* monoclinic Zn3CdS3Se in Cm, neutral S_i, 32-atom simulation cell: r²SCANh+D4 computed largest gap near EF 2.404 eV, computed HOMO-LUMO gap 2.404 eV
* Co2C in Pnnm, (001) surface, 7.1 Å film: PBE (remark: doubtful: it includes the strain energy of another functional's geometry) E_surf 2.79 J m-2
* beta-Ge3N4 in P63/m, neutral N interstitial, 28-atom cell, Ge-rich: PBEsol E_f 4.33 eV
* (10-10)-oriented rhombohedral Hf2CN surface in R-3m, 3.7 Å thick film: LDA electron work function 3.89 eV
* Sb4SeTe5, sheet: r²SCAN+D4 electron affinity χ 4.20 eV
* trigonal Ca2NH in P-3m1: PBE unit-cell edge length a 3.506 Å, cell length c 6.167 Å
* monoclinic AlIn2Cu3O6 in C2/m: PBEsol V/N 12.4 A^3/atom
* (100)-oriented orthorhombic TeO3 surface in Pnma, 7.9 Å thick film: SevenNet-l3i5 (machine-learned potential) E_surf 0.96 J m-2
* monoclinic SnVS4 in P2/m, sheet, 3 layers thick: PBE+D3(BJ) average nearest-neighbor distance ⟨dNN⟩ 2.396 Å, out-of-plane distance between the outermost atoms 13.88 Å, average spacing between adjacent layers 5.485 Å
* Mo4S3Se4Te in P3m1, neutral Mo vacancy (site 2 of 4), 48-atom cell, from the pure elements: optB88-vdW (remark: doubtful: it includes the strain energy of another functional's geometry) E_f 5.10 eV
* (010)-oriented orthorhombic Co2Fe2Mn surface in Imm2, 6.9 Å thick film: PBEsol (remark: doubtful) electron work function 4.79 eV
* (010)-oriented monoclinic ZnNa6Ge2 surface in C2/m, 5.2 Å thick film: r2SCAN electron work function 2.25 eV
* tetragonal Ir3Y5 in P4/ncc, Zr_Y (10-fold site), 1-in-20 replacement: r2SCAN substitutional energy -0.09 eV
* CuPt-ordered GaInAs2 in R3m, neutral As_In, 28-atom cell, chemical potentials of the pure elements: WC (remark: doubtful: it includes the strain energy of another functional's geometry) E_f 1.55 eV
* NbSi5C6 in P3m1: GFN1-xTB (tight binding) electronic density of states near the Fermi level (within about 0.4 eV) 0.296 states/eV per atom
* orthorhombic ZnCdO2 in Cmmm: LDA V/N 14.0 A^3/atom